First-principles data

When tetragonal MgYGe (space group I4/mmm) is calculated with GGA-PBEsol, the C33 is 161.1 GPa, the C44 is 45.95 GPa, the ν_VRH is 0.195, the polycrystalline longitudinal sound velocity is 5.489 km s⁻¹, the polycrystalline transverse sound velocity is 3.377 km s⁻¹ and the θ_D from the mean sound velocity is 398.1 K. We ran WC on a (100) slab of tetragonal Rb₄GaI₅ (space group I4) (22.5-Å-thick slab) and found that its calculated band-gap energy is 3.3 eV. When a neutral Ti vacancy (VTi) (site 1 of 2) in orthorhombic Ti₂Ta₂CoAl₇ (space group Imm2) (relative to the pure elements, supercell of 24 atoms) is calculated with GGA-PBEsol, the E_f is 2.2 eV. We ran r2SCAN meta-GGA on a (112̄0) slab of rhombohedral MgAgCl₃ (space group R3̄) (6.5-Å-thick slab) and found that its average nearest-neighbor distance is 2.451 Å, its slab thickness d between the centres of the outermost atoms is 6.068 Å and its shortest nearest-neighbor distance is 2.394 Å. We ran HSE06 hybrid DFT on Sn at the Si position (SnSi) (9-fold site) in hexagonal BaRh₆Si₄ (space group P6̄m2) (with 8.33% tin) and found that its density of states N(E) averaged over approximately E_F ± 0.4 eV is 0.257 states/eV per atom. We ran r2SCAN meta-GGA on a neutral He interstitial (Heᵢ) in tetragonal Fr₂NbSeBr₅ (space group I4mm) (relative to the pure elements, supercell of 36 atoms) and found that its E_f is 0.1 eV. When orthorhombic ordered Hg₀.₂Zn₀.₈S₀.₂Te₀.₈ (space group Imm2) is calculated with Stillinger-Weber (force field) (remark: without LO-TO splitting), the ω_max(Γ) is 411 cm-1. When the (010) surface of Cs2Li3Br5 (space group C2/m) (6.5 Å film) is calculated with r2SCAN meta-GGA, the electron affinity is 1.2 eV. When a (100) slab of orthorhombic IrF₄ (space group Fdd2) (14.0-Å-thick slab) is calculated with HISS, the calculated band-gap energy is 1.1 eV. Experiment gives CuI (F-43m) an electron affinity of 2.1 eV. When the (110) surface of gamma-CuI (space group F-43m) (8.4 Å film) is calculated with HSE06 hybrid DFT, the electron affinity is 2.6 eV. We ran r2SCAN meta-GGA on a (101) slab of tetragonal Hf₂Ge (space group I4/mcm) (10.2-Å-thick slab) and found that its density of states N(E) averaged over approximately E_F ± 0.2 eV is 0.560 states/eV per atom. We ran r2SCAN meta-GGA on a neutral La interstitial (Laᵢ) in tetragonal La₁₂Y₃Sc (space group P4/mmm) (32 atoms/cell) and found that its maximum atomic displacement in the host lattice is 2.424 Å.